Calculated properties

With PBE0-D3(BJ), we obtain for the gas-phase reaction Ga(GeH3)Cl2 → GaCl2 + GeH3 a R(Ga-Ge_LG) in the reactant, LG = leaving group of 2.408 Å, a total Wiberg-Mayer bond order to the leaving ligand of 0.93, a relaxed force constant of the bond that breaks of 141 N/m, a Bader fragment charge of the leaving ligand before dissociation of 0.03 e and a bond snapping energy (electronic, unrelaxed fragments) of 280 kJ mol⁻¹.